DFT results

When Y3Ge5 [Fdd2] is calculated with r²SCAN, the temperature coefficient of resistance (TCR) at 300 K is 0.35 % per K, the resistivity ρ at T = 77 K is 23 μΩ cm, the 300 K resistivity of a 8 nm line along the most conductive of the three axes is 84 μΩ cm, the current-weighted MFP at 300 K is 3.1 nm, the Drude lifetime τ_D at T = 300 K is 5.7 fs and the Wiedemann–Franz estimate of κ_e at T = 300 K is 6.0 W m⁻¹ K⁻¹.
When AlV3O9 [C2/c] is calculated with r²SCAN, the vibrational Helmholtz free energy at 50 K is 80 meV/atom, the vibrational Helmholtz free energy at 100 K is 78 meV/atom, the vibrational Helmholtz free energy at 200 K is 70 meV/atom, the vibrational Helmholtz free energy at 298 K is 54 meV/atom, the vibrational Helmholtz free energy at 600 K is -27 meV/atom and the vibrational Helmholtz free energy at 1000 K is -187 meV/atom.
When AmI3 [R-3] (at 300 K) is calculated with r2SCAN+rVV10, the frequency at 50% cumulative lattice thermal conductivity for 100 nm grains is 18 cm⁻¹ and the frequency at 90% cumulative lattice thermal conductivity for 100 nm grains is 43 cm⁻¹.
When PbCu2O2 [C2/c] is calculated with HSE06, the ε_∞ is 6.62, the index of refraction is 2.57, the birefringence Δn is 0.109, the reflectivity below the band gap is 0.194 and the electronic part of the polarisability (α_el) is 11.7 Å³ per formula unit.